Simulation summary

(100)-oriented Ba$_2$SrBN$_3$ surface [P4/mmm], terminated by half a plane of Ba$_2$N, with SrBN$_2$ beneath, from the bulk band edges; HSE06 hybrid DFT (remark: The ionisation energy lies outside the usual range, so it may be wrong); ionization energy: 1.7 eV
MgGa$_4$O$_7$ [C2/c], magnesium interstitial (Mg$_{i}$); r²SCAN with HSE06 band edges (remark: further charges may be stable); charge-state transition level (+2/+1) referenced to the VBM: 4.36 eV; charge-state transition level (+2/+1) under the CBM: 0.15 eV; charge-state transition level (+1/0) referenced to the VBM: 4.47 eV; donor ionization energy (+1/0): 0.04 eV
BaSr$_3$O$_4$ [Cmmm], terbium atom occupying a strontium lattice site (Tb$_{Sr}$), Wyckoff 2b, (x, y, z) = (0.5, 0, 0); r²SCAN with HSE06 band edges (remark: 4f levels left out); charge-state transition level (+1/0) referenced to the VBM: 4.16 eV; donor ionization energy (+1/0): 0.01 eV
diamond (C), gallium on a lattice site (Ga$_{C}$), at the chemical potential limit most favorable to the defect; r²SCAN with HSE06 band edges (remark: further charges may be stable); formation energy at the VBM for charge state 0: 8.67 eV; formation energy at the VBM for charge state -1: 9.99 eV
YOF [R-3m], Mg migration by the interstitial mechanism, rhombohedral, charge +2; r2SCAN meta-GGA (remark: The lowest form's or the saddle's largest moves, in the smaller cell and then in HSE06, add up to over 0.8 Å, so HSE06's value is less sure); three-dimensional migration energy: 3.23 eV
bixbyite In$_2$O$_3$, beryllium interstitial migration, charge state +2; RPA+ on HSE06's orbitals (remark: this method missed its lab check); three-dimensional diffusion barrier: 1.72 eV
Mg$_3$HgO$_4$ [Cmmm], vacancy on the oxygen sublattice (V$_{O}$), 4h site at (0.22, 0, 0.5); DD-RSH-CAM (remark: further charges may be stable); charge-state transition level (+2/0) referenced to the VBM: 1.94 eV; charge-state transition level (+2/0) under the CBM: 1.37 eV
spinel ZnSc$_2$S$_4$, zinc antisite on the sulfur site (Zn$_{S}$), at the chemical potential limit most favorable to the defect; r²SCAN with HSE06 band edges; formation energy at the VBM for charge state +2: -0.77 eV; formation energy at the VBM for charge state +1: 0.72 eV; formation energy at the VBM for charge state 0: 2.28 eV